DFT results

Task: estimate the rev-vdW-DF2 result for a 3-atom Pd cluster on hydroxylated α-Al2O3(0001), with 15.3 bridging OH per nm² (lowest form found, unreacted with the surface) (remark: the same calculation in r2SCAN+rVV10 missed its lab check).
Answer: energy released per atom when isolated adatoms aggregate into the cluster (positive if exothermic) 0.59 eV, energy to remove one atom from the cluster as an isolated adatom 1.62 eV, per-atom energy with the bulk metal as zero 2.22 eV and per-atom atomization energy of the supported cluster, to free atoms and the bare surface 1.81 eV

Task: estimate the r2SCAN+rVV10//rev-vdW-DF2 result for NH2NH adsorbed on Ir(111) precovered with 1.9 (MeCp) per nm² (1.61 nm² cell) (remark: the same calculation in rev-vdW-DF2 missed its lab check on clean surfaces).
Answer: energy of formation from NH3(g) and H2(g) 0.81 eV

Q: What does HSE06 ΔSCF on r2SCAN+rVV10 geometries give for a C atom (in C5H16NSi, which has no bond to the surface; bonded to 3 H and Si; C-Si 1.85 Å; one of 2 alike) of reacted SiMe3(NMe2) (turned into C5H16NSi (with H from the slab, with no bond to the surface)) on hydroxylated anatase TiO2(001) surface (4.7 terminal OH/nm²) (surface coverage 0.78 nm⁻²) (remark: not checked against measurements; the real surface's full reconstruction is left out; other products may be lower)?
A: The E_B(C 1s) − E_B(C 1s of C bonded to 3 H and one Si in SiMe3(NMe2) gas) is 0.66 eV.

Task: estimate the HSE06 on r2SCAN geometries result for an In atom (neighbours O at 2.09, 2.11, 2.13, 2.15 and 2.25 Å; nearest metal Ga at 2.97 Å; 2.03 Å from the defect) at an O vacancy (charge +1; the missing O was bonded to 2 In and 1 Ga; nearest metals Ga at 1.8 Å, In at 2.0 Å, In at 2.5 Å, Ga at 3.5 Å and In at 3.5 Å) in a-InGaZnO4 (cooling rate 270 K/ps) (remark: not checked against measurements; a learned potential made the glass; this method's Ga and In couplings were 30 to 70% too small in two measured radicals; the isotropic part lacks core polarization; this form is never the stable one in HSE06).
Answer: A_iso(¹¹⁵In) 420 MHz, ¹¹⁵In HFCC (smallest-magnitude principal component) 394 MHz, middle eigenvalue of the In-115 hyperfine matrix (ordered by magnitude) 396 MHz and principal ¹¹⁵In hyperfine coupling constant of greatest magnitude 470 MHz

Task: estimate the r2SCAN result for an In atom (bonded to 6 O; 2.48 Å from the defect) at interstitial H (charge -1; as H on metal; nearest metals In at 1.8 Å, In at 2.2 Å, In at 2.5 Å, In at 3.0 Å and In at 3.2 Å) in a-In-Ga-O (cation ratio In:Ga = 2:1) (remark: not checked against measurements; a learned potential made the glass; usually not the lowest form at this charge; includes a lasting rearrangement of the glass; without the cell's charged background, about 0.2 eV higher per unit of positive charge; with the core hole its sign may differ).
Answer: In 1s XPS binding energy shift (initial-state approximation) referenced to the mean of all In sites in the defect-free film 0.08 eV and change in the atom's initial-state In 1s binding energy on introducing the defect -0.05 eV

Task: estimate the binary-encounter-Bethe (BEB) theory on Hartree-Fock orbitals with an ωB97M-V threshold result for gaseous ZnEtPh (name: ethyl(phenyl)zinc) (remark: not checked against measurements).
Answer: total ionization cross section at an incident electron energy of 70 eV 21.0 Å², total ionization cross section at an incident electron energy of 100 eV 20.5 Å², total ionization cross section at an incident electron energy of 200 eV 16.5 Å², total ionization cross section at an incident electron energy of 500 eV 9.97 Å² and total ionization cross section at an incident electron energy of 1000 eV 6.16 Å²

Q: What does PBEsol give for polar orthorhombic (Pca21) ZrO2 with Zn on 3.12% of the cation sites and compensating vacancies on 1.56% of the O sites (stress-free, one quasi-random Zr31ZnO63 cell, single domain, axis 1 the long one and 3 along the polarization as counted from fluorite) (remark: not checked against measurements)?
A: The elastic stiffness C44 is 74 GPa, the elastic stiffness C55 is 75 GPa and the elastic stiffness C66 is 108 GPa.

Task: estimate the r2SCAN+rVV10 result for the reaction O-HfCl3* + OH → O-HfCl2(OH)* + Cl (ligand's substitution by a radical; following O-H* + HfCl4 → O-HfCl3* + HCl; the grafted Hf is bonded to one O and one OH of the surface) on silanol-terminated SiO2(101) in the α-cristobalite structure, α_OH = 4.9 OH/nm² (single silanols only) (in-plane supercell area 1.63 nm²) (remark: an electron probably moves on adsorption; the saddle may be that of another motion; the surface has already gained unpaired spins).
Answer: ZPE correction to the activation barrier, relative to the adsorbed state 0.01 eV

Task: estimate the DD-PBE0 on r2SCAN geometries result for one excess In atom in amorphous Si-rich silicon nitride (SiN) hydrogenated to 13 at.% H (total charge +3, E_F halfway between the band edges, sample mean over cells with the metal at each cell's lowest-energy site) (remark: not checked against measurements; the glass is a bond-switching model).
Answer: solution energy relative to a free In atom 2.27 eV

Task: estimate the RPBE on rescaled r2SCAN geometries result for one N atom captured by the Rh monovacancy in rhodium aluminide (Pm-3m, no. 221) (4 Al and 1 Rh around the nitrogen atom) (remark: not checked against measurements).
Answer: E_b of interstitial N to the vacancy (no ZPE, E_b > 0 for attraction) 2.15 eV and trapping energy of interstitial nitrogen at the vacancy (positive if trapping is favourable, including r2SCAN zero-point energy) 2.15 eV

Task: estimate the r2SCAN with HSE06 band edges result for the point defect In_Pb in tetragonal lead(II) titanate (P4mm, no. 99) (growth conditions chosen to minimise the dopant's formation energy, chemical potentials of -0.59 eV (In) and 0 eV (Pb) referenced to the elements) (remark: not checked against measurements).
Answer: E_form at the VBM (q = +1) -0.62 eV, E_form at the VBM (q = 0) 1.52 eV, E_form at the VBM (q = -1) 3.46 eV and defect formation energy E^f for a mid-gap Fermi level 0.91 eV

Task: estimate the ωB97M-V//ωB97X-D3(BJ) result for the gas-phase dissociative ionization e⁻ + YCl → Y⁺ + Cl + 2 e⁻ (remark: not checked against measurements; a ground state's spin is unsure; spin-contaminated).
Answer: thermochemical threshold E_th(0 K) 11.39 eV

Q: What does r2SCAN-D4//ωB97X-D3(BJ) give for the gas-phase dissociative ionization e⁻ + W(PH3) → W⁺ + PH3 + 2 e⁻ (remark: not checked against measurements; a ground state's spin is unsure; the neutral has a lower form)?
A: The thermochemical threshold E_th(0 K) is 8.48 eV.

Q: What does r2SCAN-D4//ωB97X-D3(BJ) give for the gas-phase dissociative electron attachment e⁻ + ZnCl(NiPr2) → ZnCl + NiPr2⁻ (remark: not checked against measurements)?
A: The thermochemical threshold E_th(0 K) is 2.19 eV.

Task: estimate the r2SCAN+rVV10 result for In-doped rocksalt GaN with 50% of the cation sites substituted (zero stress, one Ga24In24N48 special quasirandom structure (SQS)).
Answer: effective coordination number of Ga 4.8, mean bond length of gallium atoms 2.080 Å, effective coordination number of In 5.8, mean bond length of indium atoms 2.287 Å, effective coordination number of N 5.0 and mean bond length of nitrogen atoms 2.168 Å

Task: estimate the PBEsol result for a single rhodium adatom on rhodium (111) with a quarter-monolayer chlorine coverage (remark: the added element's arrangement is assumed).
Answer: d_min(adatom–Cl) at the lowest-energy adsorption site 2.27 Å, height h at the preferred adsorption site, above the top atom of the clean surface 0.23 Å, Bader partial charge at the energetically preferred site 0.28 e and adatom local spin magnetic moment, magnitude, by Hirshfeld analysis at the energetically most favourable site 0.00 Bohr magnetons

Task: estimate the PBEsol (partly with r2SCAN force constants) + T-matrix and Boltzmann transport result for the point defect P_O in bixbyite diindium trioxide (Ia-3, no. 206) (off-centre P configuration, q = +1, n_def = 1 × 10^20 cm^-3, phonon–electron scattering omitted) (remark: the same calculation in r2SCAN missed its lab check on dopants that give free carriers).
Answer: mean phonon-defect scattering rate at 0.5 THz (mass perturbation only) 0.00029 ns⁻¹, mean phonon-defect scattering rate at 1 THz (mass perturbation only) 0.0044 ns⁻¹, mean phonon-defect scattering rate at 1.5 THz (mass perturbation only) 0.022 ns⁻¹, mean phonon-defect scattering rate at 2 THz (mass perturbation only) 0.073 ns⁻¹, mean phonon-defect scattering rate at 3 THz (mass perturbation only) 0.25 ns⁻¹ and mean phonon-defect scattering rate at 4 THz (mass perturbation only) 0.33 ns⁻¹

Q: What does r2SCAN+rVV10 + transition-state theory with a kT/h prefactor give for a regular Si-N bond near the interface of Si3N4 on the polar faces of GaN (1.1 Å into the amorphous Si3N4 from interface 2, the N face, (000-1), of GaN against Si3N4, total charge 0, reaction: Si-N + HF → Si-F + H-N) (remark: one path at one site in one model; the bonds that change differ from those named; may include a change elsewhere in the stack; not checked against measurements)?
A: The order of magnitude, log10(k/s⁻¹), of the forward rate with zero-point vibrational energy correction at 125 °C is -24.5, the order of magnitude, log10(k/s⁻¹), of the forward rate with zero-point vibrational energy correction at 400 °C is -9.0, the log10 of the ZPE-corrected reverse rate constant in s⁻¹ at 125 °C is -27.4 and the log10 of the ZPE-corrected reverse rate constant in s⁻¹ at 400 °C is -10.7.

Task: estimate the PBEsol on rescaled r2SCAN geometries result for one N atom captured by the Ni monovacancy in nickel monosilicide (Pnma, no. 62) (N coordinated by 3 Si and 1 Ni, vacancy formation energy included, N from NH3 releasing H2, removed Ni referenced to elemental Ni) (remark: not checked against measurements).
Answer: dissolution energy neglecting zero-point vibrations 3.24 eV and E_sol incl. r2SCAN ZPE 2.84 eV

Q: What does a collision-limit estimate on ωB97M(2)//PBE0-D3(BJ) give for the gas-phase reaction TiBr4 → TiBr3 + Br (remark: not checked against measurements)?
A: The log10 of the upper-bound first-order rate constant (s⁻¹) in the high-pressure limit at 200 °C is -18.0, the log10 of the upper-bound first-order rate constant (s⁻¹) in the high-pressure limit at 300 °C is -11.8 and the log10 of the upper-bound first-order rate constant (s⁻¹) in the high-pressure limit at 400 °C is -7.5.

Task: estimate the r2SCAN ΔSCF on r2SCAN+rVV10 geometries result for a surface O atom (bonded to Ru, and to C of the adsorbate; 1.0 Å above the adsorbate-free surface's top heavy atom) beside intact adsorbed 1,3-dimethylimidazol-2-ylidene on (2×2)-O/Ru(0001) (0.25 ML, hcp hollow) (surface coverage 0.99 nm⁻²) (remark: its lab check passed, but had no case like this; a bond of the surface opens).
Answer: O 1s XPS peak position on a Fermi-referenced binding-energy scale calibrated with one measured line 531.52 eV

Task: estimate the r2SCAN result for Cd-doped wurtzite ZnO with Cd on 25% of cation sites ((0001) film, biaxial strain ε = -2%, one quasi-random cation arrangement in a Zn36Cd12O48 cell) (remark: not checked against measurements).
Answer: static dielectric constant in the c-plane, strain-clamped 9.52 and static dielectric constant along c at fixed strain 10.26

Q: What does LDA on r2SCAN+rVV10 geometries give for ferroelectric orthorhombic (Pca2_1) ZrO2(111) sandwiched between short-circuited N-terminated VN(111) electrodes (film thickness 6 cation planes, misfit strain taken up by rock-salt VN, sharp interfaces, no domain walls, P measured from cubic fluorite) (remark: not checked against measurements; the electrode is strained by up to 6.5%; an electrode reconstructed)?
A: The out-of-plane E-field in the film (negative if depolarizing) is 2.1 MV/cm.

Task: estimate the PBE0-D3(BJ)/SMD//B3LYP-D4 result for the aqueous cleavage of the Si-N bond of Si(NH2)3-NH2 (a cluster model of silicon nitride) by water (helped by acetic acid) (explicit solvation by 3 further H2O, 1 mol dm⁻³ etchant, by an associative mechanism) (remark: this method missed its lab check; the change with temperature is unreliable; ωB97M-V's Si-N barriers are far below those from measured etch rates).
Answer: base-10 logarithm of the per-bond Eyring rate in s⁻¹ at 80 °C and an etchant concentration of 1 mol L⁻¹ 7.3